ClF3 on an otherwise clean Mo(110) surface, coverage 0.89 per nm², reacted: split into Cl (on Mo) and 3 × F (on Mo), 3 Cl-F bonds opened
functional: vdW-DF2
shortest bond length between an Cl atom of the adsorbate and an Mo atom of the surface: 2.58 Å